Computed values

Crystal  System  Method  Remark  Result
melt-quenched amorphous InGaZnO4 (quench rate 270 K/ps)  O atom (bonded to 1 In, 1 Ga and 1 Zn; 2.58 Å from the defect) at interstitial H (charge -1; as H on metal; nearest metals Zn at 1.6 Å, In at 2.1 Å, Ga at 2.3 Å, Ga at 2.9 Å and Ga at 3.0 Å)  r2SCAN  such values missed their lab check; a learned potential made the glass; usually not the lowest form at this charge  quadrupole coupling C_Q of ¹⁷O 6.26 MHz; field-gradient asymmetry η 0.63
vacuum-separated HfO2 (111) slab containing 5 cation planes and constructed from the non-centrosymmetric orthorhombic structure (space group Pca2_1)  polar axis: c, cell: 1x2 (90 Å²), positive face: F⁻ added, negative face: F replaces O, 3 of each per cell  one-shot HSE06 on r2SCAN+rVV10 orbitals and geometries  this method missed its lab check; the k-mesh can miss a band edge  ionisation energy (from the bulk band edge, polarization's positive face) 8.11 eV; ionisation energy (from the bulk band edge, polarization's negative face) 7.39 eV
BSG (Si30B8O72, B:Si = 4:15)  reaction B-O + HF → B-F + H-O of one molecule with one B-O bond, product of attack on B bonded to 3 O at one representative 1.36 Å bond, leaving O bonded to 1 B and 1 Si, 145° bond angle at that O  r2SCAN+rVV10  the glass is a bond-switching model; the attacked bond doesn't fully break  Bader charge of the attacked B 2.46 e; Bader charge of the leaving O -1.46 e; Bader charge of the molecule's F -0.86 e; Bader charge of the transferred H 0.67 e
CH2 on Ir(111) with 3.9 preadsorbed C atoms per nm²  lateral cell area: 1.03 nm²  rev-vdW-DF2  an adsorbed state may be short-lived; the search may have missed a lower arrangement of the layer  shortest bond from adsorbate C to surface Ir 2.05 Å; C-H bond length within the adsorbate 1.10 Å